1. Si: the Si(001) surface with 2 P and 4 H added, structure 9951cd: r²SCAN ΔE vs. initial structure -0.39 eV